Simulation summary

* Zn3PtY3Si2, (10-10) film, slab thickness of about 12 Å, surface indexed in the ordered cell: DFT-PBEsol lattice constant a 4.219 Å, lattice constant b 6.773 Å, mean distance to the nearest neighbour 2.665 Å, height between the outermost atoms 10.61 Å
* RhCs2F6 (space group P-3m1): DFT-r2SCAN lattice constant a 6.196 Å, lattice constant c 4.975 Å, density 4.846 g/cm³, mean distance to the nearest neighbour 2.195 Å, mean distance from Cs to its 12 nearest neighbours 3.151 Å [experimental value: a = 6.19, c = 5 Å (trigonal)]
* YbH2O2Cl (space group P21/m), hafnium-on-ytterbium substitution, doped with 25% hafnium: DFT-r2SCAN lattice constant a 6.198 Å, lattice constant b 3.521 Å, lattice constant c 6.558 Å, mean distance from the doped site to its 6 nearest neighbours 2.179 Å, change in volume per atom -0.922 %
* BiCoTlCl6 (space group P312), sulfur-on-chlorine substitution, site fraction 1/18: DFT-HSE06 lattice constant a 6.803 Å, lattice constant c 7.162 Å, mean distance from the doped site to its 2 nearest neighbours 2.528 Å, change in volume per atom -0.021 %
* Ca5Ge3 (space group I4/mcm), lead-on-germanium substitution (8-fold site), site fraction 1/12: DFT-r2SCAN lattice constant a 7.720 Å, lattice constant c 14.92 Å, mean distance from the doped site to its 8 nearest neighbours 3.376 Å, change in volume per atom 1.512 %
* NbTiSi2As2 (space group P4mm), vanadium-on-titanium substitution, site fraction 1/4: DFT-r2SCAN lattice constant a 3.473 Å, lattice constant c 7.834 Å, mean distance from the doped site to its 9 nearest neighbours 2.620 Å, change in volume per atom -1.111 %
* mcbirneyite (copper(II) orthovanadate), carbon-on-oxygen substitution (site 2 of 4), site fraction 1/16: DFT-r2SCAN lattice constant a 5.306 Å, lattice constant b 5.321 Å, lattice constant c 6.758 Å, mean distance from the doped site to its 3 nearest neighbours 1.742 Å, change in volume per atom 5.975 %
* Mg3CdZn2O6 (space group Pmm2), Cu substituting for Zn (site 1 of 2), 1 in 8: DFT-r2SCAN lattice constant a 3.306 Å, lattice constant b 3.306 Å, lattice constant c 13.69 Å, mean distance from the doped site to its 4 nearest neighbours 1.969 Å, change in volume per atom -0.115 %
* Al4MoTi, (001) film, film thickness ca. 12 Å, Miller indices {001} referred to the underlying tetragonal lattice: DFT-PBEsol lattice constant a 3.781 Å, lattice constant b 3.989 Å, mean distance to the nearest neighbour 2.658 Å, height between the outermost atoms 10.32 Å
* SnMg3Se4 (space group I-42m), lead-on-tin substitution, site fraction 1/5: DFT-r2SCAN lattice constant a 6.182 Å, lattice constant c 12.15 Å, mean distance from the doped site to its 4 nearest neighbours 2.939 Å, change in volume per atom 0.192 %
* V2MgO4 (space group P3m1), manganese-on-vanadium substitution (site 6 of 6), site fraction 1/12: DFT-r2SCAN lattice constant a 5.931 Å, lattice constant c 14.61 Å, mean distance from the doped site to its 4 nearest neighbours 2.002 Å, change in volume per atom 0.329 %
* strontium scandate (SrSc2O4) (space group Cmcm), lanthanum-on-strontium substitution, site fraction 1/6: DFT-r2SCAN lattice constant a 3.186 Å, lattice constant b 10.43 Å, lattice constant c 10.59 Å, mean distance from the doped site to its 6 nearest neighbours 2.474 Å, change in volume per atom -0.039 %